DFT results

Q: What does r²SCAN give for the 197Au Mössbauer spectrum of Pd2CuAu3In3 in P-62m?
A: The ΔE_Q(Au) is 0.40 mm/s, the electric field gradient V_zz at Au is 3.77 ×10²¹ V/m² and the EFG asymmetry (Au) is 0.03.

Q: What does r²SCAN give for the 197Au Mössbauer spectrum of Pd5AuIn6 in Cmmm?
A: The ΔE_Q(Au) is 0.23 mm/s.

Q: What does r²SCAN give for the 193Ir Mössbauer spectrum of Ir1 Mo1 Rh1 V1 in Pmmm?
A: The ΔE_Q(Ir) is 0.62 mm/s, the electric field gradient V_zz at Ir is 3.84 ×10²¹ V/m² and the EFG asymmetry (Ir) is 0.49.

Q: What does r²SCAN give for the 193Ir Mössbauer spectrum of In3 Ir1 La1 Mg1 in Pmma?
A: The ΔE_Q(Ir) is 0.97 mm/s, the electric field gradient V_zz at Ir is 6.25 ×10²¹ V/m² and the EFG asymmetry (Ir) is 0.23.

Task: estimate the r²SCAN result for the 197Au Mössbauer spectrum of Au1 In1 Pt1 Sr1 in R3m.
Answer: ΔE_Q(Au) 2.71 mm/s, electric field gradient V_zz at Au 25.6 ×10²¹ V/m² and EFG asymmetry (Au) 0.00

Q: What does r²SCAN give for the 197Au Mössbauer spectrum of Au1 Ca4 In1 Pb2 in R-3m?
A: The ΔE_Q(Au) is 0.26 mm/s, the electric field gradient V_zz at Au is 2.42 ×10²¹ V/m² and the EFG asymmetry (Au) is 0.00.

Q: What does r²SCAN give for the 193Ir Mössbauer spectrum of H7 Ir1 Rb2 in C2/c?
A: The ΔE_Q(Ir) is -2.63 mm/s, the electric field gradient V_zz at Ir is -16.8 ×10²¹ V/m² and the EFG asymmetry (Ir) is 0.30.

Task: estimate the r²SCAN result for the 197Au Mössbauer spectrum of Au2 Ge1 La1 Zn1 in I-4m2.
Answer: ΔE_Q(Au) 1.24 mm/s, electric field gradient V_zz at Au 11.6 ×10²¹ V/m² and EFG asymmetry (Au) 0.17

Task: estimate the r²SCAN result for the 197Au Mössbauer spectrum of Zr3Ir2Au3 in P-62m.
Answer: ΔE_Q(Au) 2.88 mm/s, electric field gradient V_zz at Au 27.1 ×10²¹ V/m² and EFG asymmetry (Au) 0.12

Task: estimate the r²SCAN result for the 197Au Mössbauer spectrum of Au1 Ga5 in C2/m.
Answer: ΔE_Q(Au) 0.64 mm/s, electric field gradient V_zz at Au 5.96 ×10²¹ V/m² and EFG asymmetry (Au) 0.35

Task: estimate the r²SCAN result for the 193Ir Mössbauer spectrum of Rh3IrCu in P-1.
Answer: ΔE_Q(Ir) 1.07 mm/s, electric field gradient V_zz at Ir 6.81 ×10²¹ V/m² and EFG asymmetry (Ir) 0.32

Task: estimate the r²SCAN result for the 197Au Mössbauer spectrum of Mg3Au2Ge in P4/mmm.
Answer: ΔE_Q(Au) 0.20 mm/s, electric field gradient V_zz at Au 1.92 ×10²¹ V/m² and EFG asymmetry (Au) 0.00

Q: What does r²SCAN give for the 197Au Mössbauer spectrum of Au1 Co1 Ge2 in R-3m?
A: The ΔE_Q(Au) is -2.95 mm/s, the electric field gradient V_zz at Au is -27.8 ×10²¹ V/m² and the EFG asymmetry (Au) is 0.00.

Task: estimate the r²SCAN result for the 193Ir Mössbauer spectrum of AgIr(SO4)2 in C2/m.
Answer: ΔE_Q(Ir) 0.83 mm/s, electric field gradient V_zz at Ir 5.37 ×10²¹ V/m² and EFG asymmetry (Ir) 0.17

Task: estimate the r²SCAN result for the 197Au Mössbauer spectrum of Ag4AuZn in Amm2.
Answer: ΔE_Q(Au) -0.66 mm/s, electric field gradient V_zz at Au -6.20 ×10²¹ V/m² and EFG asymmetry (Au) 0.05

Task: estimate the r²SCAN result for the 193Ir Mössbauer spectrum of IrPt3 in P4/nmm.
Answer: ΔE_Q(Ir) -0.42 mm/s, electric field gradient V_zz at Ir -2.76 ×10²¹ V/m² and EFG asymmetry (Ir) 0.00

Task: estimate the r²SCAN result for the 197Au Mössbauer spectrum of Au1 Ir1 La1 Sn2 in P4/nmm.
Answer: ΔE_Q(Au) -0.88 mm/s, electric field gradient V_zz at Au -8.31 ×10²¹ V/m² and EFG asymmetry (Au) 0.00

Task: estimate the r²SCAN result for the 197Au Mössbauer spectrum of Ag4 Au1 Pd5 in P4/mmm.
Answer: ΔE_Q(Au) -0.11 mm/s, electric field gradient V_zz at Au -1.05 ×10²¹ V/m² and EFG asymmetry (Au) 0.00

Task: estimate the r²SCAN result for the 193Ir Mössbauer spectrum of In3 Ir2 Pd1 Y3 in P-62m.
Answer: ΔE_Q(Ir) 4.80 mm/s, electric field gradient V_zz at Ir 31.1 ×10²¹ V/m² and EFG asymmetry (Ir) 0.00

Task: estimate the r²SCAN result for the 197Au Mössbauer spectrum of Au2 Pd1 Sn6 in C2/m.
Answer: ΔE_Q(Au) 0.50 mm/s, electric field gradient V_zz at Au 4.75 ×10²¹ V/m² and EFG asymmetry (Au) 0.08

Task: estimate the r²SCAN result for the 197Au Mössbauer spectrum of Au1 O1 Ti1 Zr2 in P4/mmm.
Answer: ΔE_Q(Au) -0.84 mm/s, electric field gradient V_zz at Au -7.94 ×10²¹ V/m² and EFG asymmetry (Au) 0.13

Task: estimate the r²SCAN result for the 193Ir Mössbauer spectrum of C1 Ir1 Ru2 Y1 in P4/mmm.
Answer: ΔE_Q(Ir) -1.36 mm/s, electric field gradient V_zz at Ir -8.83 ×10²¹ V/m² and EFG asymmetry (Ir) 0.00

Q: What does r²SCAN give for the 197Au Mössbauer spectrum of Au1 Ca1 Sn2 in Cmcm?
A: The ΔE_Q(Au) is 0.85 mm/s, the electric field gradient V_zz at Au is 6.93 ×10²¹ V/m² and the EFG asymmetry (Au) is 0.99.

Task: estimate the r2SCAN+rVV10 result for the 197Au Mössbauer spectrum of Au2 Cu1 Rb1 S2 in C2/m.
Answer: ΔE_Q(Au) -4.77 mm/s, electric field gradient V_zz at Au -45.0 ×10²¹ V/m² and EFG asymmetry (Au) 0.09